Simulation summary

[PET-OMAD-S (machine-learned potential)] Hf2VCN2 (space group Imm2, #44), (010)-plane biaxial strain: -3% (remark: not the ground state): atomic volume = 10.2 Å^3/atom